G0W0@ωB97X-D3(BJ)//ωB97X-D3(BJ) run on gaseous CuCp(C2Me2), name: (2-butyne)(cyclopentadienyl)copper (remark: not checked against measurements) finished: ionization energy of occupied level 13, counted from the highest, degenerate levels grouped = 15.2 eV, ionization energy of occupied level 14, counted from the highest, degenerate levels grouped = 15.4 eV, ionization energy of occupied level 15, counted from the highest, degenerate levels grouped = 16.7 eV, ionization energy of occupied level 16, counted from the highest, degenerate levels grouped = 16.8 eV, ionization energy of occupied level 17, counted from the highest, degenerate levels grouped = 17.2 eV, ionization energy of occupied level 18, counted from the highest, degenerate levels grouped = 21.6 eV
G0W0@ωB97X-D3(BJ)//ωB97X-D3(BJ) run on gaseous TaCl3Br2, name: dibromotrichlorotantalum (remark: not checked against measurements) finished: ionization energy of occupied level 13, counted from the highest, degenerate levels grouped = 14.8 eV, ionization energy of occupied level 14, counted from the highest, degenerate levels grouped = 24.6 eV, ionization energy of occupied level 15, counted from the highest, degenerate levels grouped = 24.6 eV, ionization energy of occupied level 16, counted from the highest, degenerate levels grouped = 25.4 eV
G0W0@ωB97X-D3(BJ)//ωB97X-D3(BJ) run on gaseous TiCl3(O2CH), name: trichloro(formato)titanium (remark: not checked against measurements) finished: ionization energy of occupied level 13, counted from the highest, degenerate levels grouped = 18.3 eV, ionization energy of occupied level 14, counted from the highest, degenerate levels grouped = 21.6 eV, ionization energy of occupied level 15, counted from the highest, degenerate levels grouped = 24.9 eV, ionization energy of occupied level 16, counted from the highest, degenerate levels grouped = 25.3 eV, ionization energy of occupied level 17, counted from the highest, degenerate levels grouped = 31.7 eV, ionization energy of occupied level 18, counted from the highest, degenerate levels grouped = 34.9 eV
G0W0@ωB97X-D3(BJ)//ωB97X-D3(BJ) run on gaseous GeH2Et, name: ethyldihydridogermanium (remark: not checked against measurements) finished: ionization energy of occupied level 13, counted from the highest, degenerate levels grouped = 24.4 eV
G0W0@ωB97X-D3(BJ)//ωB97X-D3(BJ) run on gaseous GeMeCl2, name: dichloro(methyl)germanium (remark: not checked against measurements) finished: ionization energy of occupied level 13, counted from the highest, degenerate levels grouped = 23.3 eV, ionization energy of occupied level 14, counted from the highest, degenerate levels grouped = 24.7 eV, ionization energy of occupied level 15, counted from the highest, degenerate levels grouped = 25.4 eV
G0W0@ωB97X-D3(BJ)//ωB97X-D3(BJ) run on gaseous Fe(CO)3(py), name: tricarbonyl(pyridine)iron (remark: not checked against measurements) finished: ionization energy of occupied level 13, counted from the highest, degenerate levels grouped = 14.6 eV, ionization energy of occupied level 14, counted from the highest, degenerate levels grouped = 14.8 eV, ionization energy of occupied level 15, counted from the highest, degenerate levels grouped = 14.9 eV, ionization energy of occupied level 16, counted from the highest, degenerate levels grouped = 15.1 eV, ionization energy of occupied level 17, counted from the highest, degenerate levels grouped = 15.5 eV, ionization energy of occupied level 18, counted from the highest, degenerate levels grouped = 15.9 eV
G0W0@ωB97X-D3(BJ)//ωB97X-D3(BJ) run on gaseous Sc(OH)(OiPr)2, name: hydroxodiisopropoxoscandium (remark: not checked against measurements) finished: ionization energy of occupied level 13, counted from the highest, degenerate levels grouped = 22.3 eV, ionization energy of occupied level 14, counted from the highest, degenerate levels grouped = 24.1 eV, ionization energy of occupied level 15, counted from the highest, degenerate levels grouped = 29.4 eV, ionization energy of occupied level 16, counted from the highest, degenerate levels grouped = 38.5 eV, ionization energy of occupied level 17, counted from the highest, degenerate levels grouped = 39.5 eV
G0W0@ωB97X-D3(BJ)//ωB97X-D3(BJ) run on gaseous SiPhF2, name: difluoro(phenyl)silicon (remark: not checked against measurements) finished: ionization energy of occupied level 13, counted from the highest, degenerate levels grouped = 15.6 eV, ionization energy of occupied level 14, counted from the highest, degenerate levels grouped = 16.0 eV, ionization energy of occupied level 15, counted from the highest, degenerate levels grouped = 16.1 eV, ionization energy of occupied level 16, counted from the highest, degenerate levels grouped = 16.2 eV, ionization energy of occupied level 17, counted from the highest, degenerate levels grouped = 16.5 eV, ionization energy of occupied level 18, counted from the highest, degenerate levels grouped = 17.3 eV
G0W0@ωB97X-D3(BJ)//ωB97X-D3(BJ) run on gaseous TaF5(py), name: pentafluoro(pyridine)tantalum (remark: not checked against measurements) finished: ionization energy of occupied level 13, counted from the highest, degenerate levels grouped = 16.6 eV, ionization energy of occupied level 14, counted from the highest, degenerate levels grouped = 17.0 eV, ionization energy of occupied level 15, counted from the highest, degenerate levels grouped = 17.3 eV, ionization energy of occupied level 16, counted from the highest, degenerate levels grouped = 17.5 eV, ionization energy of occupied level 17, counted from the highest, degenerate levels grouped = 19.1 eV, ionization energy of occupied level 18, counted from the highest, degenerate levels grouped = 21.8 eV
G0W0@ωB97X-D3(BJ)//ωB97X-D3(BJ) run on gaseous FeI2(CO), name: carbonyldiiodoiron (remark: not checked against measurements) finished: ionization energy of occupied level 13, counted from the highest, degenerate levels grouped = 13.9 eV, ionization energy of occupied level 14, counted from the highest, degenerate levels grouped = 14.2 eV, ionization energy of occupied level 15, counted from the highest, degenerate levels grouped = 16.8 eV, ionization energy of occupied level 16, counted from the highest, degenerate levels grouped = 17.2 eV, ionization energy of occupied level 17, counted from the highest, degenerate levels grouped = 18.2 eV, ionization energy of occupied level 18, counted from the highest, degenerate levels grouped = 20.6 eV
G0W0@ωB97X-D3(BJ)//ωB97X-D3(BJ) run on gaseous BCl3(thf), name: trichloro(tetrahydrofuran)boron finished: ionization energy of occupied level 13, counted from the highest, degenerate levels grouped = 16.8 eV, ionization energy of occupied level 14, counted from the highest, degenerate levels grouped = 18.5 eV, ionization energy of occupied level 15, counted from the highest, degenerate levels grouped = 19.4 eV
G0W0@ωB97X-D3(BJ)//ωB97X-D3(BJ) run on gaseous IrH(PF3)4, name: hydridotetrakis(trifluorophosphine)iridium (remark: not checked against measurements) finished: ionization energy of occupied level 13, counted from the highest, degenerate levels grouped = 19.6 eV, ionization energy of occupied level 14, counted from the highest, degenerate levels grouped = 19.7 eV, ionization energy of occupied level 15, counted from the highest, degenerate levels grouped = 20.1 eV, ionization energy of occupied level 16, counted from the highest, degenerate levels grouped = 22.8 eV, ionization energy of occupied level 17, counted from the highest, degenerate levels grouped = 23.1 eV, ionization energy of occupied level 18, counted from the highest, degenerate levels grouped = 38.6 eV
G0W0@ωB97X-D3(BJ)//ωB97X-D3(BJ) run on gaseous SnF2(NH2), name: amidodifluorotin (remark: not checked against measurements) finished: ionization energy of occupied level 13, counted from the highest, degenerate levels grouped = 17.7 eV, ionization energy of occupied level 14, counted from the highest, degenerate levels grouped = 27.0 eV, ionization energy of occupied level 15, counted from the highest, degenerate levels grouped = 27.6 eV, ionization energy of occupied level 16, counted from the highest, degenerate levels grouped = 35.1 eV
G0W0@ωB97X-D3(BJ)//ωB97X-D3(BJ) run on gaseous AcOEt, name: ethyl acetate finished: ionization energy of occupied level 13, counted from the highest, degenerate levels grouped = 19.1 eV
G0W0@ωB97X-D3(BJ)//ωB97X-D3(BJ) run on gaseous Mo(O)EtCl, name: chloro(ethyl)oxomolybdenum (remark: not checked against measurements; a ground state's spin is unsure) finished: ionization energy of occupied level 13, counted from the highest, degenerate levels grouped = 21.0 eV, ionization energy of occupied level 14, counted from the highest, degenerate levels grouped = 24.3 eV, ionization energy of occupied level 15, counted from the highest, degenerate levels grouped = 25.3 eV, ionization energy of occupied level 16, counted from the highest, degenerate levels grouped = 27.9 eV
G0W0@ωB97X-D3(BJ)//ωB97X-D3(BJ) run on gaseous CoS2, name: cobalt disulfide (remark: not checked against measurements; a ground state's spin is unsure) finished: ionization energy of occupied level 13, counted from the highest, degenerate levels grouped = 13.2 eV, ionization energy of occupied level 14, counted from the highest, degenerate levels grouped = 13.8 eV, ionization energy of occupied level 15, counted from the highest, degenerate levels grouped = 14.2 eV, ionization energy of occupied level 16, counted from the highest, degenerate levels grouped = 14.4 eV, ionization energy of occupied level 17, counted from the highest, degenerate levels grouped = 20.2 eV, ionization energy of occupied level 18, counted from the highest, degenerate levels grouped = 20.7 eV